DFT (PBE) predicts that B1 Cs1 F4 (I41/amd) has a magnetic moment per atom of 0.00 Bohr magnetons per atom.

r2SCAN+rVV10 predicts that Re1 Ta3 Te2 (P4mm) has a D_calc of 13.13 g/cm³, an energy relative to the most stable decomposition products of 244 meV per atom, a cohesion energy of 6.52 eV/atom and a DOS at E_F of 0.51 per eV per atom.

r2SCAN meta-GGA gives B7 Ni1 P9 (P3m1) a V/N of 12.2 Å³ per atom.

r2SCAN+rVV10 predicts that Br8 Cr1 Na5 (Cmmm) has a V/N of 27.8 Å³ per atom.